NiPdYBaO5 (P4mm, no. 99), at 7.5 gigapascals by DFT-PBEsol -> density of states N(E) averaged over approximately EF ± 0.2 eV 0.261 states/eV per atom
CuCoLa2Mg (P4/mmm, no. 123) by DFT-r2SCAN -> density of states N(E) averaged over approximately EF ± 0.2 eV 0.615 states/eV per atom
Ag2TaHf5 (P-4m2, no. 115) by mBEEF -> density of states N(E) averaged over approximately EF ± 0.2 eV 0.918 states/eV per atom
CV2 (P-3m1, no. 164) by HISS -> density of states N(E) averaged over approximately EF ± 0.2 eV 0.278 states/eV per atom, mean carrier speed at the Fermi energy 3.119 10⁵ m/s